First-principles data

Measurements on InGaZnO4 (amorphous) find an electron mobility of 10 cm²/(V s) (298 K, film deposited at room temperature).
Q: What does PBEsol on HSE06 bands + spin-orbit coupling give for InGaZnO4 (R3m) (+0.5% biaxial strain in the (10-10) plane)?
A: The direction-averaged μe at 300 K is 330.5 cm2/V·s, the average electron mobility in the strained plane at 300 K is 322.0 cm2/V·s and the cross-plane electron mobility (normal to the strained plane, 300 K) is 347.6 cm2/V·s.